DFT results

DFT-PBEsol gives Ni at the Σ13 symmetric tilt grain boundary of bcc Mo with boundary plane (510) and tilt axis [001] (areal solute density 1/0.76 nm⁻²) (remark: only its sign in r2SCAN was checked against measurements) a Rice-Wang change in the work of separation per solute atom (negative if embrittling) (solute left where the cleavage finds it) of 0.19 eV.